DFT results

crystal	system	functional	remark	energy of the dissociated state (two OH groups) relative to the molecular state [eV]
interstitial H2O (molecular or as 2 OH) in amorphous InGaZnO₄ quenched at 3 K/ps	at a site beside a void where it rests at charge 0 as two hydroxyls, with O bonded to Zn at 1.94 Å, Zn at 2.10 Å, In at 2.24 Å, and O bonded to Zn at 2.13 Å, In at 2.23 Å, In at 2.26 Å	HSE	a learned potential made the glass; not checked against measurements, and a related check on crystals missed; one site in one model	-0.56